First-principles data

According to DFT (PBEsol), orthorhombic AgAlSeS (I2_12_12_1) (remark: doubtful) has a harmonic average of the effective mass of holes over crystal directions of 0.520 m_e.

According to DFT-LDA, the (11-20) surface of rhombohedral ordered AlP0.5As0.5 (R3m) (9.9 Å film) has an electron affinity of 4.82 eV.

According to MACE-MPA-0 (machine-learned potential), orthorhombic ordered Sn0.5Ge0.5N (Ima2) has an average volume per atom of 14.3 A^3/atom.

At the optB86b-vdW level, the (110) surface of orthorhombic TiVSi4 (F222) (8.1 Å film) (remark: doubtful: it includes the strain energy of another functional's geometry) shows a specific surface energy of 2.60 J m⁻².

At the PBE+D3(BJ) level, monoclinic ordered Hf0.5Ti0.5SeTe (P2/m) (remark: doubtful: the k-mesh, or the interpolation on it, may be too coarse) shows a density of states N(E) averaged over approximately E_F ± 0.2 eV of 0.328 states/eV per atom.

At the DFT (PBEsol) level, MgSc2Ga2 (P4/mbm) (remark: doubtful) shows a density of states N(E) averaged over approximately E_F ± 0.2 eV of 0.689 states/eV per atom.

According to HSE06@PBE, a sheet of Janus SnSSe (P3m1) (2 layers) has a calculated E_g^dir of 1.870 eV.

According to DFT (PBE), the (100) surface of tetragonal Zr2N (P4_2/mnm) (13.4 Å film) has a density of states N(E) averaged over approximately E_F ± 0.2 eV of 0.782 states/eV per atom.

According to PBE+D3(BJ), a neutral vacancy on the nitrogen sublattice (V_N) (site 1 of 2) in β-Si3N4 (28-atom cell) has a net spin magnetic moment per cell of 0.999 Bohr magnetons and a maximum site-projected spin moment of 0.103 Bohr magnetons.

At the HSE06@PBE level, the (010) surface of Ga2AlSbAs2 (Imm2) (18.8 Å film) shows an electron affinity of 3.92 eV.

At the r2SCAN meta-GGA level, a neutral B vacancy in zinc-blende BP (F-43m) (54-atom cell) (remark: doubtful) shows a net spin magnetic moment per cell of 0.185 Bohr magnetons and a maximum site-projected spin moment of 0.013 Bohr magnetons.

At the DFT (PBEsol) level, the (11-20) surface of ScInGaN3 (P3m1) (7.9 Å film) shows an electron work function of 4.35 eV.

According to DFT (PBEsol), a (101)-cut slab of BaMn2P2 (about 11 Å thick) has an electron work function of 3.96 eV.

According to WC, the (100) surface of orthorhombic TiMoSi2 (Pmn2_1) (7.9 Å film) has an electron work function of 4.38 eV.

According to DFT (PBE), the (100) surface of tetragonal TiNbO4 (P-42_1m) (9.4 Å film) (remark: doubtful: it includes the strain energy of another functional's geometry) has a specific surface energy of 0.66 J m⁻².

At the DFT (PBE) level, carbon at the nitrogen position (C_N) (site 1 of 3) in trigonal GaAl5N6 (P31m) (1 in 18) shows a net spin magnetic moment per cell of 0.999 Bohr magnetons and a maximum site-projected spin moment of 0.282 Bohr magnetons.